At the PBEsol on r²SCAN geometries level, one extra Mg atom in porous carbon-doped silicon oxide (SiCOH) with two methyl groups for each three Si (charge +2, Fermi level at mid-gap, mean over cells' lowest sites) (remark: not checked against measurements; the glass is a bond-switching model) shows a solution energy (against bulk Mg) of 0.70 eV and a solution energy (against a free Mg atom) of -1.02 eV.
According to scalar-relativistic r²SCAN, the Sn–Te pair (neutral atoms, isolated) (lowest electronic state found, spin-unrestricted) has an expectation value of S² (1.4 Å apart) of 0.00, an expectation value of S² (1.5 Å apart) of 0.00, an expectation value of S² (1.6 Å apart) of 0.00, an expectation value of S² (1.8 Å apart) of 0.00, an expectation value of S² (2 Å apart) of 0.00 and an expectation value of S² (2.2 Å apart) of 0.00.